Crystal  Symmetry  Case  Theory  Result
InGa6P3As4  R3m, No. 160  -  GGA-PBEsol  orientationally averaged effective hole mass (harmonic average) 0.127 mₑ
Ga4As3Bi  Amm2  Amm2 order  GGA-PBEsol  volume per atom 25.1 A^3/atom
Y2AlSi  Amm2, No. 38  -  r2SCAN meta-GGA  bulk modulus B_0 79 GPa
Mn  P63/mmc  at 5 GPa  MS2  electronic density of states near the Fermi level (within about 0.2 eV) 1.161 states/eV per atom